compound & symmetry & case & functional & remark & work function [eV] \\
\hline
Hf₅Ru₄Co & P4/mmm, #123 & (110) surface plane, 4.5 Å thick film & DFT-PBEsol & - & 4.2 \\
LaPdSi & P6₃/mmc, #194 & (112̄0) surface plane, 4.2 Å thick film & HSE12s & - & 3.6 \\
Ir3Ni & P-6m2 & (11-20) surface, 4.0 Å film & DFT-HSE06 & - & 4.5 \\
Hf₃Se & I4̄, #82 & (100) surface plane, 10.8 Å thick film & DFT-HSE06 & - & 3.3 \\
Ba2PtPd & - & (100) film, about 11 Å thick (on the ordered crystal's own axes), with Rh for the outermost Pd & DFT-r2SCAN & - & 2.4 \\
BaMgAuAg & R3m & (11-20) surface, 9.5 Å film & DFT-HSE06 & - & 3.1 \\
Mg₄Sn₃ & Immm, #71 & (110) surface plane, 7.9 Å thick film & DFT-r2SCAN & - & 3.8 \\
Sc₃CoZn₂ & P4/mmm, #123 & (110) surface plane, 4.5 Å thick film & DFT-PBEsol & - & 3.6 \\
platinum disulfide (PtS₂) & - & Fe_{Pt} defect in a sheet, 25% Fe doping & HSEsol & - & 6.3 \\
manganese aluminum (MnAl) & Pm3̄m, #221 & (110) surface plane, 14.4 Å thick film & HSE12s & - & 4.1 \\
NbIr & - & (001) film, about 10 Å thick & rMS-RPBEl & - & 3.8 \\
Nb₂Te₃ & C2/m, #12 & (100) surface plane, 18.6 Å thick film & DFT-PBEsol & - & 4.6 \\
CuAuSn & F-43m & (110) surface, 8.6 Å film & DFT-HSE06 & doubtful & 4.5 \\
ScTiIrNi & F-43m & (110) surface, 6.6 Å film & rMS-RPBEl & - & 3.8 \\
ZrGa₂ & Cmmm, #65 & (010) surface plane, 12.8 Å thick film & DFT-r2SCAN & - & 3.9 \\
B19 WIr & Pmma & (001) surface, 9.6 Å film & DFT-PBEsol & - & 5.2 \\